DFT results

We ran DFT-LDA on w-Zn0.67Mg0.33O with 8.33% Ga and 4.17% compensating vacancies on the cation sublattice (zero stress, single Zn26Mg16Ga4O48 SQS, homogeneous polarization switching via the nonpolar h-BN-like phase) (remark: the same calculation in r2SCAN+rVV10 missed its lab check; real films switch at far lower fields) and found that its Ec (intrinsic, max. path slope, forward) is 5.8 MV/cm and its intrinsic coercive field from the maximum slope of the switching path, backward is 4.7 MV/cm.

When the gas-phase formation of SiI4 and CH4 from SiI3CH3 and HI by protonolysis is calculated with transition-state theory with Eckart tunneling on ωB97M-V//ωB97X-D3(BJ) (remark: this method missed its lab check on rates), the common logarithm of the high-pressure limiting rate coefficient in cm³ molecule⁻¹ s⁻¹ at 100 °C is -44.8, the common logarithm of the high-pressure limiting rate coefficient in cm³ molecule⁻¹ s⁻¹ at 200 °C is -38.3, the common logarithm of the high-pressure limiting rate coefficient in cm³ molecule⁻¹ s⁻¹ at 300 °C is -34.0 and the common logarithm of the high-pressure limiting rate coefficient in cm³ molecule⁻¹ s⁻¹ at 400 °C is -30.9.

When the Si–O complex (Si_La–O_i) in A-type lanthanum sesquioxide (charge -1, at a 4-fold site of O, C1 but nearly Cs symmetry, local vibrational mode: the 4th highest of 5) is calculated with r2SCAN meta-GGA (remark: its lab check passed, but had no case like this; the structure may be metastable in r2SCAN), the harmonic ¹⁶O → ¹⁸O isotope shift for the defect O atom is -3.3 cm^-1 and the ²⁸Si→³⁰Si isotope shift of the harmonic frequency for the defect's Si atom is -2.7 cm^-1.

When interstitial Ir in alpha-Al2O3 (space group R-3c) (charge +3, atom: O with 3 Al at 1.85 to 2.10 Å and 1 Ir at 1.98 Å, 2.0 Å from the defect) is calculated with HSE06 ΔSCF on r2SCAN geometries (remark: such values missed their lab check; metastable, as the same atoms form a lower defect), the O 1s XPS chemical shift relative to the defect-free host is 1.49 eV.

When the reaction Si2Cl6* → SiCl2SiCl3* + Cl* on Si-terminated tetragonal MoSi2(112) precovered with 6.5 Cl per nm² (1.24 nm² cell) is calculated with harmonic transition-state theory on optB88-vdW//rev-vdW-DF2 (remark: the same calculation in rev-vdW-DF2 missed its lab check on clean surfaces' barriers; the surface itself rearranges; the saddle has no imaginary mode on a rigid slab; the layer rearranges into a higher form than its reference, and a lower one may exist; may include a further rebuilding of the surface; the barrier may be too low, as DFT didn't follow the whole path; may be too fast, as any rise to the separated fragments isn't counted), the log10 k_fwd (s⁻¹) at 200 °C is -6.5, the log10 k_fwd (s⁻¹) at 300 °C is -3.1 and the log10 k_fwd (s⁻¹) at 400 °C is -0.7.

When a single adsorbed gold atom on (111)-oriented copper strained 3% in biaxial tension is calculated with transition-state theory on RPBE with r2SCAN+rVV10's prefactor (remark: not checked against measurements; only a scale, as the barrier is under 3 kT), the hop frequency per pathway in the easiest direction at 25 °C is 7.5e+10 s⁻¹, the hop frequency per pathway in the easiest direction at 100 °C is 1.3e+11 s⁻¹, the hop frequency per pathway in the easiest direction at 250 °C is 2.5e+11 s⁻¹ and the hop frequency per pathway in the easiest direction at 400 °C is 3.6e+11 s⁻¹.

When Ta migration by the vacancy mechanism in V2N (space group P-31m) (on V's site, paired with a vacancy of V) is calculated with RPBE on r2SCAN geometries (remark: not checked against measurements; activation energies built on it missed their lab check), the migration energy in the (001) plane is 2.67 eV, the upper bound on the 3D migration barrier is 2.84 eV and the maximum saddle-point energy of the dopant-moving jumps, with the lowest dopant–vacancy pair as zero is 2.67 eV.

We ran r2SCAN+rVV10 on the reaction H(g) + NH2* → NH* + H2(g) (abstraction by a radical) at a surface C atom on otherwise H-covered diamond(111) (a neighbouring C bears H, 0.88 nm² cell) and found that its transition-state interatomic distance of the H–H bond made in the reaction is 0.93 Å, its TS bond length of the N–H bond that is cleaved is 1.27 Å and its lower bound on the imaginary vibrational wavenumber of the transition state is 1374 cm^-1.

When the C–H complex (C_O–H_i) in ordered Hf0.5Zr0.5O2 (space group Pc) (O site, 1 Hf + 2 Zr neighbours at a mean 2.11 Å, net moment 0 μB at charge +1 and 1 μB at charge 0) is calculated with r2SCAN meta-GGA (remark: a lower electronic state was found; one charge is never the lowest (negative U); the carrier changes its orbital on the way; one vibration describes it poorly; from an extrapolated curve; such barriers missed their lab check, and real ones can be far lower), the classical thermal barrier for electron capture from the 1D configuration-coordinate model, starting charge state +1 is 0.12 eV and the non-radiative electron-capture barrier by Marcus theory, starting from charge state +1 is 0.02 eV.

When the removal of one surface atom as Zr(g) on initially bare ZrN(100), after adsorbing 14.3 H per nm² (0.84 nm² cell) is calculated with RPBE//r2SCAN+rVV10 (remark: not checked against measurements; a rebuilt layer, which a real surface needn't reach; an upper bound), the removal energy at the easiest site found, with any ligands taken from the surface is 7.99 eV.

When one hydrogen atom introduced into the amorphous W36Si14N50 structure (in one cell, at the most stable site, with nearby atoms N 1.03, Si 2.31, W 2.59 Å away, without zero-point energy) is calculated with PBEsol on rescaled r2SCAN geometries (remark: not checked against measurements; a learned potential made the glass), the absorption energy per atom at the most stable site relative to H2 gas is -0.53 eV.

When one Cs atom on a substrate-free 1T-TiS2 single layer with an isolated S vacancy in the upper atomic plane of S is calculated with rev-vdW-DF2 on r2SCAN+rVV10 geometries (remark: not checked against measurements), the energy barrier for penetration through the sheet from above, measured from the landing site is 5.90 eV and the energy barrier for penetration through the sheet from below, measured from the landing site is 5.79 eV.